Calculated properties

| compound | space group | system | method | remark | result |
|---|---|---|---|---|---|
| La3NiGe5 | #155 | - | DFT-r2SCAN | - | crystal density 6.83 g/cc; energy relative to the most stable decomposition products 28 meV atom⁻¹; cohesive energy (E_coh) 4.81 eV atom⁻¹; density of states at the Fermi energy 0.41 per eV per atom |
| Na4Be2O(BO3)2 | #5 | - | DFT-r2SCAN | - | crystal density 2.72 g/cc; energy relative to the most stable decomposition products 33 meV atom⁻¹; cohesive energy (E_coh) 5.37 eV atom⁻¹ |
| Tl2Cu2O3 | C2/m | - | r2SCAN+rVV10 | - | volume 16 Å3/atom |
| KSbO3 | #162 | - | DFT-r2SCAN | - | net spin moment 0.0 Bohr magnetons per atom |
| Pu3PbB | Pm-3m | - | DFT-r2SCAN | - | crystal density 12.67 g/cc; energy relative to the most stable decomposition products 205 meV atom⁻¹; cohesive energy (E_coh) 4.04 eV atom⁻¹; density of states at the Fermi energy 1.79 per eV per atom |
| BaPdCl6 | #166 | - | r2SCAN+rVV10 | - | net spin moment 0.0 Bohr magnetons per atom |
| ZnCr2F6 | P21/c | - | DFT-r2SCAN | - | net spin moment 0.0 Bohr magnetons per atom |
| LiLuF4 | I41/a | - | r2SCAN+U | - | net spin moment 0.0 Bohr magnetons per atom |
| ZrCl | #164 | - | r2SCAN+rVV10 | the magnetic order is undecided | net spin moment 0.1 Bohr magnetons per atom |
| La2ZrTe6 | P-62m | - | DFT-PBE | - | calculated bandgap energy 0.0 eV |
| Cs2NaTiF6 | R-3m | - | DFT-PBE | - | crystal density 4.04 g/cc; energy relative to the most stable decomposition products -24 meV atom⁻¹; cohesive energy (E_coh) 4.52 eV atom⁻¹ |
| Rb2Hg3Te4 | Ibam | - | DFT-r2SCAN | - | formation enthalpy -0.6 eV atom⁻¹ |
| MgCuP | #62 | - | DD-r2SCANH with spin-orbit coupling | - | calculated bandgap energy 0.5 eV |
| KAuI2 | P21/c | - | r2SCAN+rVV10 | - | incompressibility 12 GPa |
| LiAl | #194 | - | DFT-PBE | - | volume 17 Å3/atom |
| LaCuS2(11-1) surface | #14 | against: water | HSE06, with the vacuum from r2SCAN | - | HSE06-calculated ionization energy (IE) 5.48 eV; depth of the HSE06 conduction band minimum below the vacuum level 3.24 eV |
| Co2SiO4 | #122 | double counting: following, kelvin: 600 | PBEsol+DMFT at 600 K | - | magnetic-ion character at the poorer band edge in DMFT, set to 0 if gapless or if a wide band determines the gap 0.0 %; mean persistent Co moment (DMFT) 2.9 μB |
| GdNi3Sn2 | #191 | - | DFT-PBE | - | G 37 GPa; elastic modulus (E) 99 GPa |
| Pd3Zn4 | #71 | - | DFT-r2SCAN | - | calculated bandgap energy 0.0 eV |
| Ni2CrO5 | #141 | - | r2SCAN+U+rVV10 | - | maximum local magnetic moment 1.61 μB; saturation magnetization 0.00 T; E(lowest non-FM order) − E(FM) -41 meV per magnetic atom |
| BaV2H6 | Fd-3m | - | DFT-r2SCAN | - | crystal density 4.22 g/cc; cohesive energy (E_coh) 3.26 eV atom⁻¹ |
| Mn5Br4Cl8 | #1 | - | r2SCAN+rVV10 | - | formation enthalpy -1.4 eV atom⁻¹ |
| LiCaC2N | #8 | gap: HSE06, wavelength: 589, thickness: 500 | r2SCAN with independent particles and HSE06's gap, at 589 nm | - | index of refraction n for 589 nm light 2.25; 589 nm birefringence 0.787 |
| BeGeF4 | #4 | - | r2SCAN+rVV10 | - | calculated minimum vertical gap between the valence and conduction bands 5.35 eV |
| NaCaV2Se4 | P2/m | - | r2SCAN+rVV10 | the magnetic order is undecided | net spin moment 0.6 Bohr magnetons per atom |
| K2FeH6 | #164 | treated as non-magnetic | DFT-r2SCAN | - | formation enthalpy 0.1 eV atom⁻¹ |
| cubic Li3Bi | #225 | - | HSEsol | - | net spin moment 0.0 Bohr magnetons per atom |
| Li3LuO3 | #221 | - | HSE06, on r2SCAN's cells | - | HSE06 gap pressure coefficient ∂Eg/∂p -33.5 meV per GPa; derivative of the HSE06 energy gap with respect to the logarithm of the volume 3.80 eV |
| FeRuF6 | #148 | - | r2SCAN+rVV10 | - | formation enthalpy -2.2 eV atom⁻¹ |
| half-Heusler TaFeSb | #216 | - | DFT-r2SCAN | - | incompressibility 190 GPa |
| MoReOs2 | #63 | - | DFT-r2SCAN | - | net spin moment 0.0 Bohr magnetons per atom |
| LiMn5O6 | P-1 | - | r2SCAN+U | - | formation enthalpy -2.0 eV atom⁻¹ |